Simulation summary

* Sc2PdCu2 (I4/mmm): r2SCAN bulk elastic modulus 115 GPa
* ScRhPtSn (I-4m2): r2SCAN+rVV10 ΔH<sub>f</sub> -0.96 eV atom⁻¹
* RuRh (Pmma, #51): HSEsol calculated E<sub>gap</sub> 0.00 eV
* Ga<sub>3</sub>AlPSb<sub>3</sub> (Pmm2, #25): LDA (remark: doubtful: it includes the strain energy of another functional's geometry) ΔH<sub>f</sub> -0.18 eV atom⁻¹
* Zr<sub>3</sub>NbSi<sub>2</sub>C<sub>2</sub> (P3m1, #156): PBEsol+DMFT calculated E<sub>gap</sub> 0.00 eV
* CdIn<sub>2</sub>GeSb<sub>4</sub> (I-42m, #121): LDA elastic modulus C<sub>44</sub> 29.83 GPa, ω<sub>max</sub>(Γ) of the simulation cell 212.1 cm-1, ν<sub>H</sub> 0.296, longitudinal sound velocity v<sub>l</sub> (polycrystalline) 3.662 km/s, transverse wave speed c<sub>T</sub> in a polycrystalline solid 1.971 km/s, elastic-constant Debye temperature T<sub>D</sub> 206.5 K
* Ag<sub>6</sub>In (C2/m, #12), at the lattice parameters of Ag<sub>6</sub>Al: PBEsol (remark: without LO-TO splitting) highest optical phonon frequency at Γ 179 cm-1
* In<sub>5</sub>Al<sub>2</sub>P<sub>4</sub>As<sub>3</sub> (R3m, #160), (0001) plane strained biaxially by +0.8%: PBEsol lowest zone-center optical phonon frequency (negative if imaginary) 28.93 cm-1
* YLuTa<sub>2</sub>O<sub>8</sub> (C2, #5): MACE-MPA-0 (machine-learned potential) ΔH<sub>f</sub> -3.44 eV atom⁻¹
* InAl2P2Bi (Cm): PBEsol elastic-constant Debye temperature T<sub>D</sub> 292.7 K
* ordered Cd<sub>0.75</sub>Hg<sub>0.25</sub>Te (Pm, #6): SevenNet-l3i5 (machine-learned potential) volume 36.6 A^3/atom
* Mg<sub>2</sub>CdZnSe<sub>4</sub> (Pmm2, #25): PBEsol bulk elastic modulus 52 GPa
* ZrNi<sub>2</sub>Si<sub>2</sub> (I4/mmm, #139): OFR2 DOS within ~0.2 eV of E<sub>F</sub> 0.580 states/eV per atom
* Mg4CdS5 (I-4m2): r2SCAN ΔH<sub>f</sub> -1.48 eV atom⁻¹
* TiCdGa<sub>2</sub> (P4/mmm, #123): PBEsol volume 16.3 A^3/atom
* ordered Sn<sub>0.5</sub>Si<sub>0.5</sub>O<sub>2</sub> (Cmmm, #65): r2SCAN volume 9.9 A^3/atom